Computed values

Within harmonic transition-state theory on RPBE//rev-vdW-DF2, the splitting of surface-bound N2H4 into 2 surface-bound NH2 fragments on ruthenium(0001) with a pre-existing oxygen coverage of 5.9 atoms per nm² (surface cell area 1.02 nm²) is found to have a log10 of the forward rate constant in s⁻¹ at 200 °C of 9.4, a log10 of the forward rate constant in s⁻¹ at 300 °C of 10.1, a log10 of the forward rate constant in s⁻¹ at 400 °C of 10.5 and a log10 of the reverse rate coefficient in s⁻¹ per surface site at 300 °C, for unit coverages of the reacting species of 0.7.